Computed values

PdAl6Si2 (P-62m); DFT-r2SCAN; imaginary part of the interband dielectric function at 0.5 eV: 58; imaginary part of the interband dielectric function at 0.75 eV: 50; imaginary part of the interband dielectric function at 1 eV: 40; imaginary part of the interband dielectric function at 1.25 eV: 38; imaginary part of the interband dielectric function at 1.5 eV: 44; imaginary part of the interband dielectric function at 2 eV: 51
Mn2AsO6 (P4_2/mnm); r2SCAN+U; imaginary part of the interband dielectric function at 0.5 eV: 13; imaginary part of the interband dielectric function at 0.75 eV: 8.8; imaginary part of the interband dielectric function at 1 eV: 7.2; imaginary part of the interband dielectric function at 1.25 eV: 7.9; imaginary part of the interband dielectric function at 1.5 eV: 10; imaginary part of the interband dielectric function at 2 eV: 2.0
ScPdPtGa (F-43m); DFT-r2SCAN; imaginary part of the interband dielectric function at 0.5 eV: 48; imaginary part of the interband dielectric function at 0.75 eV: 61; imaginary part of the interband dielectric function at 1 eV: 20; imaginary part of the interband dielectric function at 1.25 eV: 15; imaginary part of the interband dielectric function at 1.5 eV: 14; imaginary part of the interband dielectric function at 2 eV: 8.1
Co3Al4 (R-3m); DFT-r2SCAN; imaginary part of the interband dielectric function at 3 eV: 7.5; imaginary part of the interband dielectric function at 5 eV: 11
NiAu5Ga4 (C2/m); DFT-r2SCAN; imaginary part of the interband dielectric function at 0.5 eV: 101; imaginary part of the interband dielectric function at 0.75 eV: 69; imaginary part of the interband dielectric function at 1 eV: 44; imaginary part of the interband dielectric function at 1.25 eV: 35; imaginary part of the interband dielectric function at 1.5 eV: 29; imaginary part of the interband dielectric function at 2 eV: 19
ScTiZn2 (P4/mmm); DFT-r2SCAN; imaginary part of the interband dielectric function at 0.5 eV: 37; imaginary part of the interband dielectric function at 0.75 eV: 20; imaginary part of the interband dielectric function at 1 eV: 22; imaginary part of the interband dielectric function at 1.25 eV: 24; imaginary part of the interband dielectric function at 1.5 eV: 22; imaginary part of the interband dielectric function at 2 eV: 19
ZrTi2Pd4P4 (Pm); DFT-r2SCAN; imaginary part of the interband dielectric function at 0.5 eV: 28; imaginary part of the interband dielectric function at 0.75 eV: 29; imaginary part of the interband dielectric function at 1 eV: 32; imaginary part of the interband dielectric function at 1.25 eV: 30; imaginary part of the interband dielectric function at 1.5 eV: 26; imaginary part of the interband dielectric function at 2 eV: 21
Ti6Zn5Al (Cmmm); DFT-r2SCAN; imaginary part of the interband dielectric function at 3 eV: 11; imaginary part of the interband dielectric function at 5 eV: 3.8
Ba2MgIr4Si4 (Cmcm); DFT-r2SCAN; imaginary part of the interband dielectric function at 0.5 eV: 57; imaginary part of the interband dielectric function at 0.75 eV: 23; imaginary part of the interband dielectric function at 1 eV: 11; imaginary part of the interband dielectric function at 1.25 eV: 13; imaginary part of the interband dielectric function at 1.5 eV: 13; imaginary part of the interband dielectric function at 2 eV: 15
Ca2Pt3CuSb4 (P-4m2); DFT-r2SCAN; imaginary part of the interband dielectric function at 3 eV: 12; imaginary part of the interband dielectric function at 5 eV: 7.8
Nb2Pt9Zn (P4/mmm); DFT-r2SCAN; imaginary part of the interband dielectric function at 3 eV: 29; imaginary part of the interband dielectric function at 5 eV: 8.0
YSnS (P4/nmm); DFT-r2SCAN; imaginary part of the interband dielectric function at 3 eV: 13; imaginary part of the interband dielectric function at 5 eV: 6.5
ZrCu3Ge2 (C2/m); DFT-r2SCAN; imaginary part of the interband dielectric function at 0.5 eV: 52; imaginary part of the interband dielectric function at 0.75 eV: 44; imaginary part of the interband dielectric function at 1 eV: 34; imaginary part of the interband dielectric function at 1.25 eV: 25; imaginary part of the interband dielectric function at 1.5 eV: 22; imaginary part of the interband dielectric function at 2 eV: 21
YMg2Pd4In (R-3m); DFT-r2SCAN; imaginary part of the interband dielectric function at 3 eV: 7.6; imaginary part of the interband dielectric function at 5 eV: 5.4
Au5GeBi (P4/mmm); DFT-r2SCAN; imaginary part of the interband dielectric function at 0.5 eV: 73; imaginary part of the interband dielectric function at 0.75 eV: 49; imaginary part of the interband dielectric function at 1 eV: 42; imaginary part of the interband dielectric function at 1.25 eV: 42; imaginary part of the interband dielectric function at 1.5 eV: 33; imaginary part of the interband dielectric function at 2 eV: 23
Co2RuInC (P4/mmm); DFT-r2SCAN; imaginary part of the interband dielectric function at 0.5 eV: 20; imaginary part of the interband dielectric function at 0.75 eV: 17; imaginary part of the interband dielectric function at 1 eV: 23; imaginary part of the interband dielectric function at 1.25 eV: 32; imaginary part of the interband dielectric function at 1.5 eV: 35; imaginary part of the interband dielectric function at 2 eV: 22
HfTaNiP (P2_1/m); DFT-r2SCAN; imaginary part of the interband dielectric function at 3 eV: 15; imaginary part of the interband dielectric function at 5 eV: 12
CaLa8Co2 (C2/m); DFT-r2SCAN; imaginary part of the interband dielectric function at 3 eV: 12; imaginary part of the interband dielectric function at 5 eV: 4.0
ScRh4Sn6 (I-42m); DFT-r2SCAN; imaginary part of the interband dielectric function at 0.5 eV: 40; imaginary part of the interband dielectric function at 0.75 eV: 29; imaginary part of the interband dielectric function at 1 eV: 15; imaginary part of the interband dielectric function at 1.25 eV: 15; imaginary part of the interband dielectric function at 1.5 eV: 13; imaginary part of the interband dielectric function at 2 eV: 19
PtAu2Sn2Ge2 (C2/m); DFT-r2SCAN; imaginary part of the interband dielectric function at 0.5 eV: 62; imaginary part of the interband dielectric function at 0.75 eV: 50; imaginary part of the interband dielectric function at 1 eV: 48; imaginary part of the interband dielectric function at 1.25 eV: 42; imaginary part of the interband dielectric function at 1.5 eV: 35; imaginary part of the interband dielectric function at 2 eV: 23
ZrCoIrGa (F-43m); DFT-r2SCAN; imaginary part of the interband dielectric function at 0.5 eV: 36; imaginary part of the interband dielectric function at 0.75 eV: 31; imaginary part of the interband dielectric function at 1 eV: 15; imaginary part of the interband dielectric function at 1.25 eV: 10; imaginary part of the interband dielectric function at 1.5 eV: 14; imaginary part of the interband dielectric function at 2 eV: 12
Mg3Rh2Cu (P4/mmm); DFT-r2SCAN; imaginary part of the interband dielectric function at 3 eV: 8.4; imaginary part of the interband dielectric function at 5 eV: 4.7
Pt5AgP2 (Immm); DFT-r2SCAN; imaginary part of the interband dielectric function at 3 eV: 12; imaginary part of the interband dielectric function at 5 eV: 8.4
Ac2Ga2S (R-3m); r2SCAN+rVV10; imaginary part of the interband dielectric function at 0.5 eV: 19; imaginary part of the interband dielectric function at 0.75 eV: 16; imaginary part of the interband dielectric function at 1 eV: 12; imaginary part of the interband dielectric function at 1.25 eV: 11; imaginary part of the interband dielectric function at 1.5 eV: 14; imaginary part of the interband dielectric function at 2 eV: 18